First-principles data

According to MACE-MPA-0 (machine-learned potential), alpha-PbO2-type tin dioxide(001) surface (film 7.9 angstroms in thickness) has an E_surf of 1.40 J/m2.

According to r2SCAN, the (100) face of SnBi intermetallic (I-4m2) (film 9.3 angstroms in thickness) (remark: doubtful: it includes the strain energy of another functional's geometry) has an E_surf of 0.35 J/m2.